DFT results

hybrid DFT (HSE06) run on a Si vacancy near the interface of SiO2 on 4H-SiC(1-100), 1.1 Å into the 4H-SiC from interface 2, at a site bonded to 3 C + 1 O (remark: one site in one model; includes a wider rearrangement of the stack; its rebonding leaves an atom further out short of a bond; not converged with the cell's size; a broken-symmetry spin state; this method missed its lab check) finished: configuration-coordinate difference ΔQ between the -2 and -3 charge states = 0.9 amu^½ Å
r2SCAN ΔSCF on r2SCAN+rVV10 geometries run on clean Cu(111), O atom (bonded to C and Ti; one of 2 alike) of intact adsorbed Ti(OMe)4, coverage = 1.14/nm2 (remark: not checked against measurements) finished: initial-state part of the O 1s shift (relative to O bonded to C and Ti in gaseous Ti(OMe)4, after adding the adsorbate-free surface's work function) = 1.50 eV
one-shot HSE06 on r2SCAN+rVV10 orbitals and geometries run on freestanding Hf0.5Zr0.5O2 membrane with (100) faces and 8 cation layers, derived from the tetragonal P42/nmc polymorph, orientation referred to a 3.6 Å × 3.6 Å × 5.2 Å cell, cation planes alternately Hf and Zr, 1 surface O per 37 Å² on each face replaced with 2 Cl apiece (remark: not checked against measurements; the bare film is only metastable) finished: energy of the exchange reaction between the bare film and HCl, evolving H2O, per O replaced by 2 Cl (negative if exothermic) = -2.611 eV, change in ionization potential relative to the bare film (from the bulk VBM, averaged over both surfaces) = 1.78 eV
hybrid DFT (HSE06) run on AlN (aluminium nitride), Ge_Al-Mg_Al associate, most stable geometry for each charge state (remark: not checked against measurements) finished: change in defect formation energy at -1.5% volumetric strain under hydrostatic deformation, charge state 0 = 101 meV, change in defect formation energy at +1.5% volumetric strain under hydrostatic deformation, charge state 0 = -100 meV, change in defect formation energy at -2% biaxial strain in the (001) plane for charge state 0 = 204 meV, change in defect formation energy at +2% biaxial strain in the (001) plane for charge state 0 = -213 meV, ΔE_form (-1% strain, uniaxial stress ∥ [100], q = 0, most stable orientation) = 34 meV, ΔE_form (+1% strain, uniaxial stress ∥ [100], q = 0, most stable orientation) = -43 meV
r2SCAN+rVV10 run on amorphous Si3N4 with 4.3 NH2 and 4.3 NH per nm², etch step (*N)3Si(NH2) + HF(g) + H2O(g) → (*N)2SiF(NH2) + *NH + H2O(g) (HF breaking the Si-N back bond, with H2O as the proton's relay), at the Si that starts bonded to N at 1.72, N at 1.75, N at 1.77 and N at 1.77 Å, whose 1.77 Å bond breaks, 1.16 nm² cell (remark: not checked against measurements; a proton is already shared or passed in the adsorbed state; one patch of a glass that a learned potential made; one site of one small amorphous model; the surface is metastable, as it has a lower form) finished: E(slab with both reactants co-adsorbed) − E(slab) − ΣE(isolated molecules) = -1.65 eV
HSE06-D3(BJ)//r2SCAN+rVV10 run on F-Ge(110) surface with each top Ge atom singly terminated, etch step (*Ge)GeF3 + H2O(g) → *GeH + GeF3(OH)(g) (H2O breaking the last Ge-Ge back bond; once the site has reacted with 2 F2), periodic slab with a lateral area of 1.36 nm² (remark: its k-points omit Γ, so the gap may be too wide) finished: calculated electronic band gap of the thin slab prior to the step, with surface states included = 2.37 eV, vacuum-aligned HOMO level of the starting slab = -7.98 eV, position of the slab's lowest empty level prior to reaction, with the vacuum level set to zero = -5.62 eV
HSE06 (partly with r2SCAN force constants) + T-matrix and Boltzmann transport run on zincblende boron monophosphide in F-43m, Co_i defect, charge state +1, 2 unpaired electrons, free-carrier scattering neglected (remark: the same calculation in r2SCAN missed its lab check on dopants that give free carriers; leaves out scattering by the defect's spin or reorientation; from a small supercell, whose images affect the defect strongly) finished: critical defect concentration for a 10% drop in κ_L at room temperature = 1.9e+18 cm^-3, critical defect concentration for a 50% drop in κ_L at room temperature = 3.9e+19 cm^-3
PBEsol on HSE06 geometries run on MgO in Fm-3m, Li on Mg's site next to N on O's site, charge +1, spin 1/2, about C1 symmetry, nucleus: N with 1 O at 1.44 Å, 1 Li at 1.90 Å and 3 Mg at 2.01 to 2.32 Å, part of the defect and with the most spin (remark: this charge is never the stable one) finished: isotropic part of the nitrogen-14 hyperfine tensor = 16.1 MHz, ¹⁴N dipolar HFCC A_dip (A∥ = A_iso + 2A_dip) = 33.1 MHz, quadrupolar coupling constant C_Q for nitrogen-14 = -8.11 MHz, atomic spin population (Voronoi partitioning) = 0.646 electrons
DFT (r2SCAN) run on amorphous Ga-Zn-O with Ga:Zn = 2:1, O atom (bonded to 2 Ga and 1 Zn; 3.63 Å from the defect) at an O vacancy holding one H (charge -1; as H on metal; the missing O was bonded to 2 Ga and 1 Zn; nearest metals Ga at 1.8 Å, Ga at 1.9 Å, Ga at 3.1 Å, Ga at 3.1 Å and Zn at 3.3 Å) (remark: such values missed their lab check; a learned potential made the glass; metals trap two of the electrons) finished: C_Q (e²qQ/h) of ¹⁷O = 5.08 MHz, asymmetry parameter of the nuclear quadrupole interaction = 0.38
DFT (r2SCAN) run on Al replacing Mo at the (114)[1-10] STGB in C11b MoSi2, solute coverage of one atom per 0.81 nm² (remark: not checked against measurements; the host has moments that may be an artifact; the fracture surfaces are metastable) finished: E(solute at its most stable site on either fracture surface) − E(solute substituted in bulk MoSi2) = -3.49 eV
DFT-PBEsol run on rutile tin(IV) oxide, migration of the sulfur interstitial, path: the lowest for long-range travel along one line, charge +2 (remark: a rival form or path lies close; not checked against measurements) finished: lowest principal component of the activation elastic dipole tensor, transition state minus the orientation average of the ground state (positive if the crystal expands) = -13.8 eV, middle eigenvalue of ΔP = P_saddle − ⟨P_ground state⟩, with ⟨ ⟩ the average over orientations (positive for lattice expansion) = -5.8 eV, max. principal value of the migration dipole tensor, transition state minus orientational average of the ground state (> 0 for expansion) = 4.3 eV
DFT-PBEsol run on TiN(111) with 1 ML O in the next-layer N positions and H on one third of the O, band of the antisymmetric Ti-O stretch of OH bonded to three Ti (mixed with the antisymmetric Ti-O stretch of O bonded to Mo and three Ti; 5 modes per cell) at the reacting site after the step O-H* + MoO2Cl2 → O-MoO2Cl* + HCl, lateral cell size 0.9 nm² (remark: such values missed their lab check in r2SCAN+rVV10; an idealized termination; the product may have lower forms; less sure, as it couples to atoms that were held) finished: intensity-weighted band center in the harmonic approximation = 352 cm^-1
DD-RSH-CAM run on rhombohedral barium titanium oxide, Se_O defect finished: (2+/4+) thermodynamic transition level above the valence band edge = 1.95 eV, (2+/4+) thermodynamic transition level below the conduction band edge = 3.24 eV, (0/2+) thermodynamic transition level above the valence band edge = 2.28 eV, (0/2+) thermodynamic transition level below the conduction band edge = 2.91 eV
r2SCAN+rVV10 run on hydroxylated (101) surface of α-cristobalite SiO2, 4.9 OH nm⁻², all single silanols, reaction O-H* + SbBr3 → O-SbBr2* + HBr (first ligand exchange), 1.63 nm² slab cell (remark: this method missed its lab check on barriers; a higher saddle may lie on the way) finished: E_a from the adsorbed state = 0.81 eV, E_TS − E(separated reactants) = 0.11 eV, E_a,rev (from adsorbed products) = 0.32 eV, overall activation energy, largest rise from any state to a later one, with desorption included = 1.06 eV
hybrid DFT (HSE06) run on monoclinic arsenic(III) selenide in P2_1/c, Pd_As defect, 4e position, CN = 3 (Se), average neighbour distance 2.42 Å (remark: less sure for a partly filled d or f shell) finished: (0/1+) thermodynamic transition level above the valence band edge = 0.43 eV, (0/1+) thermodynamic transition level below the conduction band edge = 1.60 eV, (1−/0) thermodynamic transition level above the valence band edge = 1.02 eV, (1−/0) thermodynamic transition level below the conduction band edge = 1.02 eV
PBEsol on HSE06 geometries run on HfO2/SiO2 on Si(110), interstitial H (charge +1; 1.5 Å into the amorphous SiO2 from the Si/SiO2 interface at the channel's lower face; nearest its centre are H at 0.0 Å, O at 1.0 Å and O at 2.0 Å) in a stack (remark: atoms' shifts narrowly missed their lab check; one small model of the interface) finished: defect-induced initial-state ΔE_B(Si 2p) for one atom at a distance of 3.7 Å from the defect center = 0.31 eV, defect-induced initial-state ΔE_B(O 1s) for one atom at a distance of 3.8 Å from the defect center = 0.23 eV